Crystal, Case, Method, Remark, Transition-state energy relative to the gas-phase reactant [eV]
dissociation of adsorbed MoOBr4 into adsorbed MoBr4 and O on Mo(111), -, RPBE//rev-vdW-DF2, "only an estimate, as no saddle converged; a reactant or product has no intact minimum", -5.09
reaction Ru(acac)3* → Ru(CH3C(O)CHC(CH2)O)(acac)2* + H* on Ru(0001) precovered with 5.0 O per nm², "1.59 nm² cell, acac: acetylacetonate", RPBE//rev-vdW-DF2, any barrier to entering the layer is left out, 2.13